Computed values

[DFT-r2SCAN] zinc-blende SiGe, nearest-neighbor V(Ge)–H(i) pair, an ordered alloy, net spin 1 μB at charge 0 and 0 μB at charge -1 (remark: the same atoms are lower as another defect; the spin is unsure; this method missed its lab check): acceptor ionization energy (0/−) = 0.29 eV, transition level ε(0/−) measured down from the CBM = 0.48 eV
[DD-r2SCAN] diamond cubic Si [Fd-3m, #227], substitutional Au paired with the vanadium interstitial, net spin 1 μB at charge +1 and 2 μB at charge 0 (remark: may be a broken-symmetry spin state): transition level ε(+/0) measured from the VBM = 0.29 eV, donor ionization energy (+/0) = 0.86 eV
[HSE06 on r2SCAN geometries] single Ti impurity atom in glassy SiOₓ with x = 1.5, mean over cells' lowest sites (remark: not checked against measurements; the glass is a bond-switching model; charge or spin leaves the guest in some cells): transition level ε(2+/+) measured from the VBM = 1.32 eV, transition level ε(+/0) measured from the VBM = 2.09 eV
[DD-r2SCAN] m-HfO2, nearest-neighbor La(Hf)–H(i) pair, in its lowest form at each charge (remark: not checked against measurements): transition level ε(+/0) measured from the VBM = 0.96 eV, dε(+1/0)/dP, referenced to the VBM = 6 meV/GPa, d[EC − ε(+1/0)]/dP = 2 meV/GPa